Formula & Space group & measured & Method & Remark & Result \\
\hline
thallium yttrium telluride (TlYTe$_{4}$) & P4/mcc & - & r2SCAN+rVV10 & - & K$_{0}$ 40 GPa \\
rhodium vanadate & Pnc2 & - & r2SCAN+U & - & V/N 10.0 Å³/atom \\
Cs4KNiO4 & P21/c & - & r2SCAN+U & the magnetic order is undecided & maximum local magnetic moment 1.82 μ_B; μ_0M_s 0.13 T; energy change from FM to the most stable non-FM ordering 0.0 meV per magnetic atom \\
MgAl$_{2}$Si$_{3}$O$_{10}$ & P-1 & - & hybrid DFT (HSE06) & - & calculated direct band gap 7.75 eV \\
lanthanum silver oxide (LaAg$_{3}$O$_{6}$) & C2/m & - & DFT (r2SCAN) & - & ρ$_{calc}$ 6.38 g/cc; energy above the lowest-energy combination of other phases 77 meV per atom; cohesive energy 3.96 eV atom⁻¹ \\
bismuth zinc oxide (Bi$_{2}$ZnO$_{4}$) & P4$_{2}$/mbc & - & r2SCANh & - & optical dielectric constant 4.72; frequency of the softest optical mode at the Brillouin-zone center -32 cm^-1; maximum phonon frequency ω$_{max}$ at Γ (with NAC) 715 cm^-1 \\
intermetallic FeCoGa & P-3m1 & - & DFT (r2SCAN) & - & net magnetization 1.31 μB/atom \\
chalcopyrite cadmium tin phosphide & - & band gap 1.15 eV (chalcopyrite) & hybrid DFT (HSE06) & - & calculated band gap 1.17 eV \\